Simulation summary

Calculations on Fe5Al3 (P4/mbm) with r2SCAN+DMFT at 600 K with a fixed double counting yield a smaller of the magnetic-ion shares of the valence and conduction band edge states in DMFT, taken as 0 when no gap exists or a wide band sets it of 0.00 %. With r2SCAN+DMFT at 600 K, we obtain for Cu₂F₈GdNa (I422, tetragonal) a smaller of the magnetic-ion shares of the valence and conduction band edge states in DMFT, taken as 0 when no gap exists or a wide band sets it of 79 %.